Crystal; Symmetry; Case; Functional; Volume [Å³ per atom]
CuNiSi₂Zr; I4̄m2, No. 119; uniaxial strain ε = -2.4% along [100]; SevenNet-l3i5 (machine-learned potential); 14.1